First-principles data

monoclinic silicon phosphide (space group C2/m) / r²SCAN+rVV10 / exfoliation energy: 16.2 meV/Å² / E_exf: 49 meV/atom / monolayer IP: 6.06 eV / χ (monolayer): 3.92 eV
Gd3BiO7 (space group P-1) / r²SCAN / cell volume per atom: 14.4 Å³ per atom
orthorhombic CoTaS4 (space group Pmn21) / r²SCAN+rVV10 / SOC-corrected cohesive energy: 5.03 eV atom⁻¹
tetragonal CaNiZnSi2 (space group I-4m2), (112)-oriented surface, Si termination above CaNiZn / r²SCAN / workfunction: 4.23 eV
In3Te4 (space group R-3m), dilute Pt solute / r²SCAN+rVV10 (remark: it replaces In; with a chemical potential of -0.52 eV for the replaced atom) / dissolution energy from the elemental solute: -0.12 eV
cubic boron nitride (space group F-43m), magnesium-oxygen pair (Mg_B–O_N) / HSE06 / binding energy (EF at the VBM, > 0 is attractive): 1.25 eV / binding energy (EF at midgap, > 0 is attractive): 1.94 eV / binding energy (EF at the CBM, > 0 is attractive): 1.18 eV / binding energy (neutral defects, > 0 is attractive): 6.75 eV
rock salt barium selenide (space group Fm-3m), (110)-oriented surface, half a plane of BaSe termination above BaSe, from the bulk band edges / HSE06 / conduction band minimum below the vacuum level: 2.11 eV; vs measured: BaSe (cubic, Fm-3m): electron affinity = 0.95 eV (298 K)
ZnSiAsP (space group I212121), O on As's site / r²SCAN with HSE06 band edges / (1+/1-) charge transition level above the VBM: 1.10 eV / (1+/1-) charge transition level below the CBM: 0.72 eV
monoclinic ZrO2 (space group P21/c), La on Zr's site next to interstitial H / HSE06 / (1+/0) charge transition level above the VBM: 0.50 eV / (1+/0) charge transition level below the CBM: 4.70 eV / (0/2-) charge transition level above the VBM: 4.14 eV / (0/2-) charge transition level below the CBM: 1.07 eV
monoclinic Bi2RuO6 (space group C2/m), (001)-oriented surface, Bi termination above O, from the bulk band edges / HSE06 / conduction band minimum below the vacuum level: 4.21 eV
tetragonal VRhZn (space group P4/nmm), (100)-oriented surface, VRhZn termination above VRhZn / r²SCAN / workfunction: 4.22 eV
thortveitite-type scandium disilicate, phosphorus-for-silicon substitution / r²SCAN with HSE06 band edges / number of unpaired spins in charge state +1: 0.00 / number of unpaired spins in charge state 0: 1 / number of unpaired spins in charge state -1: 0.00